Simulation summary

Within harmonic transition-state theory on r²SCAN+rVV10//rev-vdW-DF2, *RuO$_4$ → *RuO$_3$ + *O over Ru(10-15) (remark: the same calculation in rev-vdW-DF2 missed its lab check on barriers; it probably has a faster way to split) is found to have a log₁₀ of the forward rate constant k$_f$ (s⁻¹) at 200 °C of 11.9, a log₁₀ of the forward rate constant k$_f$ (s⁻¹) at 300 °C of 12.0, a log₁₀ of the forward rate constant k$_f$ (s⁻¹) at 400 °C of 12.2, a common logarithm of the rate constant of the back reaction in s⁻¹ per site, at 300 °C and unit coverages of 3.3 and a log10 of the probability of reaction per surface impingement from the gas at 300 °C of 0.0.
the decomposition of the NH adsorbate to H and N adatoms on nickel (111) was studied in RPBE//rev-vdW-DF2, where its E$_a$ from the adsorbed reactant equals 1.40 eV.